[r2SCAN] Ti4CuAl3 (No. 160), (11-20) facet, 5.7 Å thick film (remark: doubtful: the cells may differ in a second way, such as a distortion that only some of them made, so their differences needn't come from the stated change): mean nearest-neighbour (NN) spacing = 2.615 Å, separation of the film's two opposite outermost atomic planes = 4.220 Å, shortest interatomic contact = 2.445 Å
[PBEsol] MgZn2S2Te (Imm2), (100) surface, 10.0 Å film: surface energy γ = 0.35 J m-2